Relaxed structures from a DFT study of an N dangling bond (backed by two Si and one Ga) near the interface of Si3N4 on the polar faces of GaN

They can include metastable forms and reference structures, such as a clean host or a free molecule. Learned potentials proposed many of the starting structures, and made any amorphous part.

A reaction's end (Ga75H22N146Si50, charge +1), relaxed in r2SCAN:
293
Lattice="11.4786 0 0 -0.4415 11.4701 0 -0.2932 -0.2245 23.9293" pbc="T T T"
H 7.25 10.299 0.023
N 10.161 1.231 0.448
N 0.033 6.63 0.544
N 9.183 4.406 0.688
N 1.688 0.434 0.837
N 6.994 1.967 0.793
N 3.84 2.714 0.842
N 0.761 3.567 0.838
N 6.128 4.982 0.77
N 2.169 8.858 0.831
N 10.54 9.637 0.784
N 4.304 11.092 0.782
N 3.058 5.777 0.861
N 8.305 7.356 0.928
N 5.265 8.079 0.895
N 7.419 10.405 1.011
Ga 8.735 2.502 1.258
Ga 10.135 7.842 1.349
Ga 9.234 10.97 1.322
Ga 6.532 0.275 1.449
Ga 0.407 1.679 1.363
Ga 5.693 3.171 1.414
Ga 10.951 4.876 1.423
Ga 4.75 6.264 1.419
Ga 1.786 7.031 1.366
Ga 0.843 10.184 1.386
Ga 3.373 0.901 1.459
Ga 2.584 4.088 1.467
Ga 7.844 5.562 1.464
Ga 3.918 9.339 1.494
Ga 6.999 8.615 1.56
N 0.358 1.742 3.338
N 8.798 2.506 3.271
N 10.969 4.833 3.341
N 10.108 7.848 3.31
N 9.223 10.939 3.299
N 6.535 0.198 3.401
N 3.476 0.949 3.407
N 5.656 3.261 3.371
N 2.572 4.003 3.408
N 7.876 5.55 3.382
N 4.816 6.318 3.386
N 1.695 7.091 3.351
N 3.912 9.366 3.412
N 0.818 10.125 3.36
N 7.004 8.614 3.463
Ga 1.684 0.451 3.988
Ga 10.094 1.238 3.991
Ga 7.014 1.997 3.961
Ga 3.903 2.735 4.028
Ga 0.805 3.51 3.998
Ga 9.213 4.269 3.982
Ga 6.103 5.031 4.021
Ga 3.026 5.808 3.984
Ga -0.049 6.604 4.014
Ga 8.354 7.336 4.015
Ga 2.124 8.863 4.02
Ga 10.534 9.648 3.974
Ga 7.458 10.428 4.005
Ga 5.231 8.084 4.056
Ga 4.346 11.159 4.055
N 7.011 1.988 5.933
N 9.219 4.276 5.935
N 3.024 5.806 5.949
N 10.534 9.648 5.936
N 1.692 0.458 5.962
N 10.097 1.225 5.957
N 3.906 2.744 5.981
N 0.813 3.511 5.955
N 6.118 5.033 5.963
N -0.062 6.583 5.962
N 8.347 7.345 5.956
N 5.229 8.096 5.991
N 2.133 8.877 5.97
N 7.457 10.415 5.958
N 4.346 11.161 6.001
Ga 6.564 0.21 6.595
Ga 3.45 0.967 6.619
Ga 0.385 1.732 6.619
Ga 8.767 2.494 6.583
Ga 5.677 3.245 6.59
Ga 2.58 4.025 6.597
Ga 10.984 4.79 6.586
Ga 7.887 5.555 6.559
Ga 4.786 6.301 6.596
Ga 1.716 7.087 6.59
Ga 10.107 7.878 6.595
Ga 7.007 8.625 6.571
Ga 3.898 9.372 6.608
Ga 0.814 10.153 6.617
Ga 9.22 10.911 6.603
N 8.765 2.498 8.54
N 5.672 3.237 8.546
N 10.998 4.792 8.543
N 7.885 5.567 8.499
N 4.791 6.29 8.546
N 1.722 7.09 8.535
N 10.115 7.904 8.548
N 7.001 8.626 8.517
N 6.553 0.196 8.562
N 3.451 0.969 8.581
N 0.398 1.727 8.598
N 2.582 4.019 8.56
N 3.897 9.358 8.551
N 0.825 10.153 8.595
N 9.221 10.908 8.567
Ga 9.21 4.304 9.117
Ga 6.133 5.021 9.149
Ga -0.048 6.603 9.132
Ga 8.34 7.356 9.114
Ga 5.239 8.083 9.134
Ga 10.094 1.226 9.18
Ga 6.998 1.98 9.185
Ga 3.903 2.754 9.211
Ga 0.837 3.515 9.233
Ga 3.017 5.802 9.193
Ga 2.141 8.859 9.218
Ga 7.449 10.394 9.174
Ga 4.324 11.141 9.166
Ga 1.715 0.445 9.282
Ga 10.554 9.677 9.27
N 9.204 4.343 11.048
N 8.352 7.379 11.032
N 10.077 1.238 11.127
N 6.147 4.989 11.103
N 3.007 5.799 11.143
N -0.053 6.637 11.056
N 5.25 8.047 11.074
N 7.439 10.388 11.148
N 4.285 11.094 11.11
N 7.004 1.962 11.165
N 3.904 2.761 11.178
N 0.828 3.525 11.24
N 2.153 8.833 11.178
N 1.735 0.434 11.29
N 10.568 9.739 11.312
Ga 10.967 4.872 11.637
Ga 6.49 0.147 11.701
Ga 8.791 2.565 11.667
Ga 7.874 5.627 11.7
Ga 4.799 6.252 11.697
Ga 10.097 7.897 11.726
Ga 7.002 8.583 11.698
Ga 3.939 9.28 11.747
Ga 3.517 0.97 11.838
Ga 0.356 1.712 11.846
Ga 5.68 3.229 11.774
Ga 1.682 7.051 11.811
Ga 9.14 10.989 11.829
Ga 2.6 4.054 11.916
Ga 0.937 10.099 12.004
H 0.183 1.52 13.391
N 6.098 -0.055 13.528
H 3.92 1.161 13.467
N 9.025 2.944 13.537
N 10.808 5.198 13.588
N 8.089 5.768 13.621
N 4.994 6.093 13.597
N 9.999 7.815 13.628
N 6.981 8.27 13.591
N 1.406 7.121 13.738
N 4.059 8.672 13.744
N 2.913 4.253 13.802
N 9.02 -0.005 13.93
N 5.56 3.139 13.854
H 0.009 4.537 13.973
N 1.57 9.805 13.957
H 6.518 3.392 14.119
Si 9.165 4.577 14.065
Si 8.401 7.414 14.144
H 4.269 9.61 14.121
Si 5.491 7.597 14.192
Si 4.528 4.641 14.347
Si -0.211 6.842 14.264
H 0.387 2.635 14.415
Si 5.512 1.29 14.503
Si 2.39 8.325 14.479
H 9.329 10.981 14.476
Si 8.767 1.693 14.619
Si 6.94 11.15 14.608
N 7.226 1.369 15.229
N 0.511 3.31 15.182
Si 0.9 10.579 15.249
Si 2.151 3.867 15.273
N 1.551 0.792 15.487
N 9.178 4.329 15.74
N 10.674 10.686 15.68
N 4.648 0.427 15.892
N 3.357 2.722 15.851
N 5.69 7.638 15.904
N 8.466 7.848 15.854
N 6.591 10.165 15.929
N 10.003 1.821 16.038
N -0.39 6.784 16.015
N 4.691 4.825 16.076
Si 10.599 3.518 16.184
N 2.794 8.027 16.172
Si -0.012 0.819 16.302
Si 3.045 1.156 16.287
H 8.992 5.121 16.343
N 1.931 5.224 16.392
Si 7.035 8.575 16.442
H 9.431 1.649 16.883
Si 9.8 7.579 16.899
Si 4.37 7.915 16.9
N 1.277 10.018 16.897
Si 5.268 10.85 16.92
H 6.407 2.047 17.048
Si 4.532 3.337 16.975
Si 3.434 5.384 17.195
Si 0.504 5.767 17.159
Si -0.375 10.203 17.3
N 4.242 9.565 17.526
N 11.069 4.207 17.626
Si 2.505 9.153 17.605
N 5.684 2.348 17.704
H 6.821 6.027 17.84
N 2.594 1.338 17.925
N 10.288 8.922 17.934
N -0.143 0.341 18.003
N 9.403 6.426 18.091
N 4.053 6.685 18.098
N 6.851 0.117 18.165
N 3.49 3.994 18.192
N 7.087 8.76 18.153
H 2.128 0.573 18.387
N 0.608 6.753 18.589
Si 7.933 5.987 18.803
Si 2.68 2.72 18.938
Si 7.368 10.356 18.878
Si 5.901 1.276 19.146
N 9.628 2.192 19.066
Si 10.056 3.888 19.059
N 2.108 8.845 19.338
Si 10.372 0.678 19.441
H 8.651 2.178 19.351
N 8.364 4.427 19.363
Si 10.572 6.509 19.38
N 8.982 10.675 19.495
Si 10.107 9.292 19.646
Si 6.503 8.12 19.722
Si 4.274 6.271 19.824
N 4.979 -0.077 19.947
N 1.311 3.019 19.968
Si 1.608 7.265 19.952
N 3.842 2.279 20.099
N 10.94 4.973 20.074
N 5.426 4.894 20.164
N 2.566 5.854 20.274
N 7.499 6.854 20.251
N 9.897 7.768 20.317
N 4.894 7.917 20.267
N 6.645 9.749 20.317
N 6.423 2.476 20.358
N 2.144 0.316 20.506
Si 7.101 4.065 20.451
Si 1.133 4.647 20.619
N -0.028 9.889 20.587
Si 1.72 10.059 20.586
Si 3.781 0.726 20.801
Si 4.902 3.356 20.759
Si 4.782 9.731 20.805
N 10.988 0.928 21.146
Si 1.133 1.593 21.063
H -0.39 10.691 21.12
Si 8.696 7.369 21.478
H 0.162 8.228 21.523
N 0.704 7.365 21.561
N 3.139 9.876 21.675
Si 7.261 10.093 21.92
N 8.363 0.289 22.141
N 7.356 4.311 22.183
N 0.775 4.825 22.324
N 8.21 8.748 22.319
N 4.515 3.629 22.411
N 9.549 6.023 22.361
N 5.53 10.143 22.403
H 7.564 0.823 22.505
N 4.08 0.936 22.473
Si 9.802 1.254 22.523
N 1.677 2.297 22.541
N 10.117 3.031 22.517
H 5.476 6.116 22.566
Si -0.161 6.234 22.657
Si 8.966 4.396 22.845
Si 0.38 3.35 23.048
Si 5.777 4.723 22.954
Si 4.053 10.824 22.966
Si 3.429 2.4 23.054
H 1.934 8.632 23.739
H 10.175 9.398 23.692
H 7.955 7.282 23.846
H 5.009 7.907 23.805

A reaction's end (Ga75H22N146Si50, charge +1), relaxed in r2SCAN:
293
Lattice="11.4786 0 0 -0.4415 11.4701 0 -0.2932 -0.2245 23.9293" pbc="T T T"
H 7.241 10.299 0.018
N 10.162 1.232 0.443
N 0.031 6.63 0.541
N 9.182 4.404 0.683
N 6.992 1.965 0.788
N 3.841 2.716 0.837
N 0.761 3.568 0.837
N 6.131 4.98 0.758
N 2.168 8.859 0.824
N 10.538 9.636 0.775
N 4.303 11.093 0.778
N 1.685 0.441 0.874
N 3.053 5.776 0.893
N 8.301 7.355 0.921
N 5.263 8.08 0.886
N 7.416 10.404 1.006
Ga 8.735 2.5 1.256
Ga 10.128 7.842 1.348
Ga 9.23 10.972 1.317
Ga 0.387 1.69 1.37
Ga 5.697 3.172 1.413
Ga 10.946 4.876 1.423
Ga 4.766 6.267 1.414
Ga 1.77 7.04 1.373
Ga 0.836 10.173 1.385
Ga 6.533 0.274 1.45
Ga 3.389 0.905 1.463
Ga 2.577 4.07 1.472
Ga 7.847 5.562 1.46
Ga 3.918 9.339 1.492
Ga 6.999 8.616 1.559
N 0.354 1.742 3.337
N 8.793 2.505 3.266
N 10.965 4.833 3.339
N 1.691 7.09 3.348
N 10.104 7.848 3.306
N 9.218 10.938 3.292
N 6.531 0.198 3.398
N 3.471 0.949 3.405
N 5.653 3.26 3.367
N 2.568 4.005 3.406
N 7.872 5.55 3.377
N 4.81 6.316 3.377
N 3.907 9.365 3.407
N 0.813 10.126 3.352
N 6.999 8.612 3.459
Ga 1.679 0.451 3.995
Ga 10.086 1.236 3.994
Ga 7.011 1.996 3.966
Ga 3.902 2.735 4.032
Ga 0.798 3.511 4.003
Ga 9.207 4.267 3.985
Ga 6.101 5.03 4.022
Ga 3.022 5.808 3.991
Ga -0.058 6.603 4.019
Ga 8.349 7.336 4.019
Ga 2.121 8.865 4.022
Ga 10.526 9.648 3.976
Ga 7.454 10.427 4.008
Ga 5.228 8.085 4.059
Ga 4.345 11.157 4.059
N 7.004 1.987 5.931
N 9.211 4.274 5.932
N 3.019 5.805 5.948
N 10.525 9.648 5.93
N 1.683 0.456 5.96
N 10.089 1.224 5.951
N 3.898 2.743 5.977
N 0.806 3.51 5.953
N 6.11 5.033 5.96
N -0.069 6.584 5.961
N 8.34 7.345 5.956
N 5.223 8.095 5.989
N 2.125 8.876 5.966
N 7.451 10.414 5.955
N 4.34 11.159 5.997
Ga 6.558 0.207 6.603
Ga 3.442 0.964 6.624
Ga 0.373 1.731 6.627
Ga 8.761 2.491 6.59
Ga 5.671 3.243 6.595
Ga 2.573 4.023 6.604
Ga 10.975 4.789 6.592
Ga 7.881 5.554 6.565
Ga 4.782 6.3 6.603
Ga 1.708 7.086 6.596
Ga 10.099 7.881 6.605
Ga 7.002 8.626 6.579
Ga 3.891 9.371 6.613
Ga 0.801 10.149 6.624
Ga 9.212 10.911 6.613
N 8.757 2.495 8.539
N 5.662 3.236 8.545
N 10.989 4.791 8.542
N 7.876 5.565 8.5
N 4.785 6.287 8.55
N 1.714 7.087 8.537
N 6.993 8.628 8.52
N 6.544 0.193 8.56
N 3.441 0.966 8.576
N 0.382 1.729 8.594
N 2.574 4.017 8.561
N 10.105 7.908 8.552
N 3.887 9.356 8.551
N 0.808 10.145 8.591
N 9.21 10.91 8.566
Ga 9.201 4.298 9.128
Ga -0.061 6.603 9.138
Ga 8.331 7.355 9.12
Ga 5.233 8.084 9.139
Ga 10.081 1.221 9.21
Ga 6.992 1.976 9.188
Ga 3.893 2.747 9.216
Ga 0.826 3.512 9.24
Ga 6.127 5.015 9.157
Ga 3.01 5.799 9.197
Ga 2.127 8.861 9.219
Ga 7.445 10.4 9.201
Ga 4.316 11.142 9.177
Ga 1.698 0.441 9.277
Ga 10.533 9.688 9.301
N 8.341 7.375 11.036
N 10.062 1.24 11.14
N 9.194 4.341 11.05
N 6.141 4.981 11.114
N -0.062 6.635 11.059
N 5.242 8.043 11.078
N 4.271 11.095 11.112
N 1.704 0.423 11.25
N 6.99 1.961 11.155
N 3.893 2.751 11.178
N 0.827 3.53 11.242
N 3.006 5.798 11.152
N 2.141 8.83 11.18
N 7.425 10.395 11.157
N 10.538 9.75 11.326
Ga 10.953 4.867 11.649
Ga 6.478 0.157 11.716
Ga 8.776 2.557 11.704
Ga 7.874 5.622 11.712
Ga 4.801 6.25 11.695
Ga 10.088 7.907 11.723
Ga 6.999 8.596 11.693
Ga 3.928 9.284 11.737
Ga 0.341 1.706 11.847
Ga 5.668 3.208 11.763
Ga 1.671 7.05 11.804
Ga 3.468 0.951 11.87
Ga 2.604 4.043 11.903
Ga 0.907 10.103 11.991
Ga 9.106 11.02 11.986
H 3.627 1.098 13.44
H 0.233 1.541 13.392
N 6.053 0.018 13.55
N 8.926 2.962 13.551
N 10.784 5.199 13.584
N 8.076 5.786 13.638
N 5.021 6.09 13.603
N 10.002 7.802 13.623
N 6.982 8.282 13.59
N 1.415 7.1 13.742
N 4.066 8.665 13.744
N 8.929 0.058 13.797
N 2.976 4.282 13.819
N 5.586 3.122 13.895
H -0.031 4.524 13.996
N 1.571 9.785 13.963
H 6.57 3.363 14.082
Si 9.139 4.568 14.09
Si 8.405 7.433 14.15
H 4.27 9.605 14.122
Si 5.503 7.609 14.194
Si -0.219 6.823 14.265
H 0.461 2.667 14.446
Si 4.599 4.635 14.373
Si 2.395 8.322 14.475
Si 5.654 1.33 14.609
Si 8.863 1.628 14.621
Si 6.987 11.152 14.551
N 0.55 3.413 15.144
N 7.276 1.343 15.302
Si 2.152 3.934 15.286
Si 0.907 10.576 15.257
N 1.524 0.794 15.489
N 10.71 10.597 15.702
N 9.206 4.341 15.759
N 6.503 10.136 15.849
N 4.652 0.485 15.908
N 10.105 1.827 15.863
N 3.337 2.766 15.86
N 5.708 7.608 15.908
N 8.479 7.88 15.856
N -0.379 6.796 16.018
N 4.723 4.829 16.101
Si -0.129 0.766 16.243
Si 10.6 3.442 16.163
N 2.821 8.02 16.171
Si 3.015 1.172 16.253
H 9.082 5.144 16.36
N 1.956 5.269 16.41
Si 7.033 8.592 16.423
H 8.751 10.821 16.727
Si 9.817 7.605 16.9
Si 4.394 7.907 16.899
N 1.344 10.042 16.912
Si 5.271 10.858 16.886
H 8.793 -0.081 16.989
Si 4.548 3.344 16.99
H 6.433 2.06 17.066
Si 3.453 5.396 17.214
Si 0.488 5.75 17.158
Si -0.309 10.197 17.319
N 4.257 9.563 17.516
N 11.077 4.198 17.607
Si 2.532 9.152 17.621
N 5.692 2.347 17.716
H 6.823 6.038 17.828
N 2.584 1.356 17.91
N -0.112 0.321 18.009
N 10.341 8.916 17.959
N 9.41 6.445 18.089
N 4.074 6.694 18.111
N 7.094 8.774 18.138
N 6.835 0.103 18.163
H 1.897 0.683 18.232
N 3.499 3.996 18.2
N 0.615 6.736 18.598
H 8.72 2.135 18.718
Si 7.939 5.986 18.785
Si 2.674 2.72 18.938
Si 7.385 10.36 18.874
Si 10.069 3.875 19.043
Si 5.904 1.256 19.148
N 9.652 2.196 19.119
N 8.367 4.422 19.333
N 2.121 8.836 19.347
Si 10.379 0.676 19.418
Si 10.573 6.511 19.378
N 8.988 10.668 19.528
Si 6.515 8.127 19.708
Si 10.12 9.298 19.654
Si 4.292 6.272 19.834
N 4.98 -0.086 19.953
N 1.315 3.019 19.976
Si 1.616 7.256 19.951
N 3.839 2.279 20.095
N 10.942 4.969 20.072
N 5.439 4.892 20.162
N 7.509 6.859 20.237
N 2.58 5.85 20.278
N 9.906 7.768 20.328
N 4.909 7.919 20.272
N 6.651 9.753 20.313
N 6.411 2.465 20.354
Si 7.128 4.031 20.433
N 2.148 0.314 20.502
Si 1.137 4.646 20.617
N -0.016 9.879 20.614
Si 1.727 10.057 20.587
Si 4.906 3.357 20.749
Si 3.78 0.727 20.793
Si 4.792 9.726 20.808
N 10.997 0.927 21.141
Si 1.134 1.585 21.059
H -0.376 10.691 21.132
Si 8.696 7.365 21.475
H 0.178 8.227 21.527
N 0.708 7.356 21.563
N 3.143 9.87 21.68
Si 7.27 10.091 21.914
N 8.367 0.282 22.152
N 7.367 4.293 22.17
N 0.782 4.822 22.326
N 8.205 8.738 22.323
N 4.517 3.629 22.405
N 9.551 6.015 22.358
N 5.538 10.142 22.404
H 7.573 0.81 22.537
N 4.082 0.934 22.468
Si 9.807 1.253 22.502
N 1.677 2.286 22.546
N 10.125 3.029 22.518
H 5.494 6.112 22.555
Si -0.161 6.23 22.653
Si 8.971 4.388 22.839
Si 5.79 4.717 22.939
Si 3.434 2.398 23.048
Si 0.379 3.344 23.045
Si 4.06 10.823 22.96
H 1.933 8.63 23.731
H 10.169 9.394 23.684
H 7.951 7.288 23.841
H 5.012 7.913 23.796
